At the DFT (PBE) level, ZrAgZnC2 (space group No. 119) (biaxially strained by -2.4% in the (001) plane, cell otherwise fixed) shows an average nearest-neighbour interatomic distance of 2.099 Å, a shortest C nearest-neighbour distance of 2.063 Å and a maximum distance from C to its first-shell neighbors of 2.153 Å.

At the DFT (PBE) level, Ca2Mn2SiGe3 (space group No. 71) shows a mean atomic volume of 20 Å³ per atom.

At the r2SCAN meta-GGA level, cubic calcium zirconate (space group No. 221) (remark: doubtful) shows a hole effective mass (harmonic mean over directions) of 1.289 m_e.

At the PET-OMat-S (machine-learned potential) level, AuIn (space group No. 123) (starting from the P4/mmm structure) shows a G_VRH of 3.78 GPa, a Hill-averaged Young's modulus of 11.13 GPa, a C11 of 71.98 GPa, a C12 of 56.30 GPa, a C13 of 56.82 GPa and a C33 of 111.1 GPa.

At the DFT (PBEsol) level, GeSiC2 (space group P3m1) shows a ΔE_f of 0.1 eV atom⁻¹.

At the DFT-LDA level, RbNaPb2Br6 (space group No. 123) shows a ΔE_f of -1.3 eV atom⁻¹.

At the DFT (PBE) level, Ge3Si2C3 (space group No. 38) shows a lattice constant a of 3.336 Å, a length of lattice vector b of 5.785 Å, a lattice constant c of 12.17 Å, a density of 4.384 g/cm3 and an average nearest-neighbour interatomic distance of 1.893 Å.

According to DFT (PBE), lithium monoarsenide (LiAs) (space group No. 123) (remark: doubtful) has a mean magnitude of the group velocity on the Fermi surface of 12.83 10⁵ m/s.

At the DFT-LDA level, ordered Sn0.5Ge0.5S (space group No. 123) shows a mean atomic volume of 21 Å³ per atom.

At the MEAM (force field) level, PdCo (space group No. 164) (remark: not the ground state) shows a mean atomic volume of 13 Å³ per atom.

According to r2SCAN meta-GGA, Sc5AlN6 (space group No. 155) has an effective mass of electrons of 0.47 m_e.

At the SevenNet-l3i5 (machine-learned potential) level, NiCoPt6 (space group No. 99) (remark: not the ground state) shows a mean atomic volume of 15 Å³ per atom.

At the DFT (PBE) level, Ga6NP5 (space group No. 21) (-1.2% biaxial strain parallel to (001)) shows a mean atomic volume of 19 Å³ per atom.

At the DFT (PBE) level, Au4OS (space group No. 215) (remark: without LO-TO splitting) shows a maximum zone-center phonon frequency (no LO-TO splitting) of 506 1/cm.

At the MACE-MPA-0 (machine-learned potential) level, alpha-alane (-2.4% biaxial strain parallel to (0001)) (remark: without LO-TO splitting) shows a maximum zone-center phonon frequency (no LO-TO splitting) of 1952 1/cm.

At the MEAM (force field) level, Ni3Al4 (space group C2/m) (+2% uniaxial strain along [010], other dimensions held) (remark: doubtful: it relaxed to a cell whose proportions differ from the given one's by over 8%) shows an E(ε) − E(0) of 2.828 meV/atom and an axial stress under uniaxial loading (tensile positive) of 3.206 GPa.

According to DFT-LDA, Li2AgSb (space group No. 63) (+2.4% biaxial strain parallel to (001)) has a lowest ω_opt(Γ) (< 0 if imaginary) of 19.00 1/cm.

At the PBE+D3(BJ) level, ordered W0.75Mo0.25Te2 (space group No. 6) (shear strain of +1.12% between the [001] and [100] directions) shows an average nearest-neighbour interatomic distance of 2.736 Å, a shortest Te nearest-neighbour distance of 2.699 Å and a maximum distance from Te to its first-shell neighbors of 2.810 Å.

According to r2SCAN meta-GGA, LuCoGa5 (space group No. 123) (-1% uniaxial deformation along [001]) has a mean atomic volume of 16 Å³ per atom.

At the DFT (PBE) level, NiFe (space group No. 221) (P = 7.5 GPa) shows a calculated bandgap energy of 0.0 eV.

According to r2SCAN meta-GGA, ScCoBC (space group No. 99) has a N(E) within ~0.2 eV of E_F of 0.546 states/eV per atom.

According to DFT (PBEsol), InGa4P3Sb2 (space group No. 8) has a hole effective mass (harmonic mean over directions) of 0.080 m_e.

At the PBE+D3(BJ) level, AgCu3O8 (space group No. 38) shows a lattice constant a of 8.978 Å, a length of lattice vector b of 2.885 Å, a lattice constant c of 9.843 Å, a density of 5.555 g/cm3 and an average nearest-neighbour interatomic distance of 1.914 Å.

According to DFT (PBE), ZrSi5N8 (space group No. 6) has a hole effective mass (harmonic mean over directions) of 1.231 m_e.